According to PBE, the (001) facet of monoclinic hafnium(IV) oxide (film thickness 10.5 Å) (remark: doubtful: a label or description may not fit the structure that was computed) has an E_vac − E_VBM of 7.18 eV.
At the PBE level, the (001) facet of molybdomenite (lead(II) selenite) (film thickness 6.4 Å) shows an E_vac − E_VBM of 5.97 eV.